DFT results

As-doped ZnO (P63mc, 1.39% of Zn sites substituted, 5.9×10²⁰ cm⁻³), periodic array of neutral dopants, at the undoped r2SCAN lattice, a competing form, site symmetry 3m
functional: r²SCAN
remark: not checked against measurements
energy relative to the preferred form with site symmetry m: 0.22 eV
avg. NN bond length at the As atom: 1.998 Å
length of the shortest bond to arsenic: 1.867 Å
maximum As–ligand bond length: 2.041 Å
distance of As from the ideal lattice position: 0.17 Å